In2TeS5 (P1) by DFT-PBEsol (remark: doubtful) => electron effective mass m* 0.88 m0